r2SCAN+D3(BJ) gives CsNaPH (P3m1) a formation enthalpy of -0.46 eV atom⁻¹. r2SCAN+rVV10 gives FeCo3Pt2Ni6 (Immm) (remark: doubtful: it includes the strain energy of another functional's geometry) a formation enthalpy of -0.08 eV atom⁻¹.